[r2SCAN] Cu3MgS8 [R-3]: least plasma energy over polarisations = 3.06 eV, ratio of the second-greatest to the greatest of the three principal plasma energies = 1, share of sunlight that a flat surface absorbs = 61 %, transmittance of daylight through a film 10 nm thick = 84 %, plasmonic quality −ε1/ε2 at 633 nm = 0.00, reflectance at 633 nm = 7 %
[r2SCAN+rVV10] CdBe4Te5 [P-4m2], (100) facet: surface energy = 0.5 J/m²
[PBEsol] PrAu3In2 [P63/mmc]: shear modulus = 29 GPa, Young's modulus = 78 GPa
[r2SCAN] ordered Ba0.5Sr0.5F2 [I41/amd]: formation energy = -4.2 eV per atom
[r2SCAN+rVV10] Te4S [P3221]: shear modulus = 13 GPa, Young's modulus = 34 GPa
[r2SCAN] PtSnS [P213], (111) facet (remark: may be polar): surface energy = 1.1 J/m²
[r2SCAN] MgAl4Ti5N10 [P3m1]: density = 4.29 g/cm³, energy above competing phases = 32 meV/atom, cohesive energy = 6.09 eV/atom, states at Fermi level = 0.22 per eV per atom
[r2SCAN] Zr2O3 [P-4m2]: net magnetic moment = 0.0 μB per atom